Computed values

The (2 -1 1) surface of cubic nickel monoaluminide in Pm-3m (unreconstructed, vicinal to Al-ended (100), second lowest-energy edge termination in PBEsol at midway chemical potentials, whose least coordinated atom is Ni with 8 neighbours, with 1 fewer Al atom per period than the crystal and its terraces would have) was studied in r²SCAN+rVV10 on rescaled PBEsol geometries (remark: not checked against measurements), where its work function equals 4.50 eV.